Computed values

At the r2SCAN level, amorphous Hf47Si31Sr16Al6 oxide (remark: a learned potential made the glass) shows a static dielectric constant of 11.863.
According to r2SCAN+rVV10, Se55Te26Ge19 glass (remark: a learned potential made the glass) has a density of 4.66 g/cm³.